Calculated properties

rhombohedral TiBiScRuO$_{6}$ (R3) by WC (remark: doubtful: it includes the strain energy of another functional's geometry) → formation energy referenced to the R3 phases of TiBiSc$_{2}$O$_{6}$ and TiBiRu$_{2}$O$_{6}$ -9.698 meV per atom